DFT results

Crystal  Space group  Case  Method  Remark  Result
Bi2 S2 Sb1  C2/m  lattice parameters set to Bi2AsS2 values  DFT-PBEsol  -  near-Fermi-level density of states (DOS, window half-width ≈ 0.2 eV) 0.117 states/eV per atom
Ir3AgCu2  P3m1  on the lattice of Co3AgCu2  DFT (r2SCAN)  -  near-Fermi-level density of states (DOS, window half-width ≈ 0.2 eV) 0.667 states/eV per atom
La4 N4 Ni1 Pd1  Cmmm  ε_biax = +3.6% in the (001) plane, all other strains zero  hybrid DFT (HSE06)  doubtful: the average over energy may be far from the value at the Fermi level itself, and can even change the other way  near-Fermi-level density of states (DOS, window half-width ≈ 0.2 eV) 0.041 states/eV per atom
A15 Mo3Ir  -  -  WC  -  near-Fermi-level density of states (DOS, window half-width ≈ 0.2 eV) 1.210 states/eV per atom
Co1 Pt1 Si2 W2  R-3m  -  hybrid DFT (HSE06)  -  near-Fermi-level density of states (DOS, window half-width ≈ 0.2 eV) 0.524 states/eV per atom
Mn4Co2SiGe  P-4m2  -  HLE17  -  near-Fermi-level density of states (DOS, window half-width ≈ 0.2 eV) 0.841 states/eV per atom; spin polarization ratio near the Fermi energy -59.77 %; highest spin moment of any atom 3.533 μ_B
Cu7 Hg3  C2/m  ε_[001] = +3%, uniaxial  SOGGA11  -  near-Fermi-level density of states (DOS, window half-width ≈ 0.2 eV) 0.285 states/eV per atom
Co2 Si1  Fm-3m  -  HSEsol  -  near-Fermi-level density of states (DOS, window half-width ≈ 0.2 eV) 0.630 states/eV per atom; spin polarization ratio near the Fermi energy -30.52 %; highest spin moment of any atom 0.317 μ_B
Mo1 Pd1  Pmma  (100) biaxial strain, ε = +1.5%  OFR2  -  near-Fermi-level density of states (DOS, window half-width ≈ 0.2 eV) 0.828 states/eV per atom; mean Fermi speed 3.545 10⁵ m/s
ZrWCoSi2  I-4m2  -  PBEsol+SOC  -  near-Fermi-level density of states (DOS, window half-width ≈ 0.2 eV) 0.880 states/eV per atom; highest spin moment of any atom 0.829 μ_B; maximum absolute site-resolved orbital moment m_orb 0.032 μ_B
Ba1 Co1 O6 Ta1  P312  lattice parameters set to BaTaRhO6 values  DFT (LDA)  -  near-Fermi-level density of states (DOS, window half-width ≈ 0.2 eV) 0.473 states/eV per atom; spin polarization ratio near the Fermi energy -99.39 %; highest spin moment of any atom 1.275 μ_B
ordered WGe0.5Si1.5  Cm  -  DFT-PBEsol  -  near-Fermi-level density of states (DOS, window half-width ≈ 0.2 eV) 0.113 states/eV per atom
S2 Se2 V5  C2/m  -  hybrid DFT (HSE06)  -  near-Fermi-level density of states (DOS, window half-width ≈ 0.2 eV) 0.402 states/eV per atom
Al2 C2 Cr3  Cmmm  -  DFT-PBEsol  not the ground state  near-Fermi-level density of states (DOS, window half-width ≈ 0.2 eV) 0.834 states/eV per atom; spin polarization ratio near the Fermi energy 12.84 %; highest spin moment of any atom 1.655 μ_B
Fe4Ga3Ge  P4/mmm  -  hybrid DFT (HSE06)  doubtful: it relaxed to a cell whose proportions differ from the given one's by over 8%  near-Fermi-level density of states (DOS, window half-width ≈ 0.2 eV) 0.227 states/eV per atom; spin polarization ratio near the Fermi energy 11.78 %; highest spin moment of any atom 3.056 μ_B
Cr2 La1 Si2  I4/mmm  ε_[110] = +0.8%, uniaxial  DFT (r2SCAN)  -  near-Fermi-level density of states (DOS, window half-width ≈ 0.2 eV) 0.457 states/eV per atom; highest spin moment of any atom 3.473 μ_B; energy relative to the unstrained structure 0.574 meV/atom; longitudinal stress in uniaxial tension (+) or compression (−) 1.212 GPa